{"compound": "O vacancy near the interface of orthorhombic Hf0.5Zr0.5O2(100) on amorphous Al2O3", "system": "d = 5.8 Å from interface 2 into the orthorhombic Hf0.5Zr0.5O2 layer, nearest neighbours 2 Hf, 1 Zr", "method": "HISS", "remark": "one site in one model; shallow levels aren't counted", "stable charge state with the Fermi level at the VBM of orthorhombic Hf0.5Zr0.5O2 [e]": 2, "lowest-energy charge state with the Fermi level at the conduction-band minimum of orthorhombic Hf0.5Zr0.5O2 [e]": 0.00}